Calculations on a Ga atom (bonded to 5 O; 3.79 Å from the defect) at interstitial H (charge -1; as H on metal; nearest metals In at 1.7 Å, Zn at 2.5 Å, Ga at 2.7 Å, Ga at 2.7 Å and Ga at 3.6 Å) in amorphous InGaZnO$_4$ generated with a cooling rate of 3 K/ps with r²SCAN (remark: such values missed their lab check; a learned potential made the glass; usually not the lowest form at this charge; includes a lasting rearrangement of the glass) yield a ⁷¹Ga quadrupole coupling C_Q (eQV_zz/h) of -10.2 MHz and a quadrupolar asymmetry of 0.49.